Computed values

compound & symmetry & system & functional & lattice constant a [Å] & lattice constant c [Å] & mean distance from the doped site to its 6 nearest neighbours [Å] & change in volume per atom [%] \\
\hline
SnCdSe$_{2}$ & P4/mmm, #123 & Sb dopant on a Cd site, 1/8 substitution & DFT-r2SCAN & 4.155 & 5.874 & 2.938 & 1.312 \\